rVV10 predicts that Mo3S5Te (Cm) has an effective mass of electrons of 0.73 m₀.